| Compound | Symmetry | System | Theory | Remark | Result |
|---|---|---|---|---|---|
| WAl3 | C2/m | - | HSE06 | - | mean density of states in a window of roughly ±0.4 eV centred on EF 0.109 states/eV per atom |
| Hf5AlSn2 | C2/c | - | PBEsol | - | mean density of states in a window of roughly ±0.4 eV centred on EF 0.836 states/eV per atom |
| La4Ge3 | I-43d | neutral H interstitial, supercell of 28 atoms | HISS+SOC | doubtful | mean density of states in a window of roughly ±0.4 eV centred on EF 0.316 states/eV per atom |
| TaVMn2Ir2Al2 | P-4m2 | neutral Mn on the vanadium site, supercell of 32 atoms | SCAN+rVV10 | - | mean density of states in a window of roughly ±0.4 eV centred on EF 0.161 states/eV per atom; spin polarization around the Fermi energy 61.08 %; net spin magnetization integrated over the cell 1.991 μ_B; largest on-site spin moment 3.157 μ_B |